Computed values

* P₂PbSi (space group R3m, #160), +0.8% (0001) biaxial strain: PBE+D3(BJ) cell volume per atom 26 Å³ per atom
* Cs2LiBiCl6 (space group P4/mmm): PBEsol cell volume per atom 31 Å³ per atom
* Bi₃S₃SbTe₃ (space group R3m, #160), uniaxial [1-100] strain of -1%: LDA cell volume per atom 28 Å³ per atom
* NbOS (space group Cmmm): LDA cell volume per atom 15 Å³ per atom